Computed values

La4Y3AlO12 [P-1], -2.4% (100) biaxial strain; PBEsol; computed VBM–CBM gap: 4.3 eV
Ga4Al3As7 [R3]; LAK (remark: doubtful: the result may owe much to the strain of another method's geometry); directional harmonic mean hole mass ⟨1/m_h*⟩⁻¹: 0.215 m0
YPd4Cu2In [R-3m]; PET-OMAD-S (machine-learned potential) (remark: without LO-TO splitting); maximum zone-center phonon frequency (no LO-TO splitting): 206 1/cm
ZrHfSnSe6 [P3m1]; rev-vdW-DF2; computed direct band gap: 0.877 eV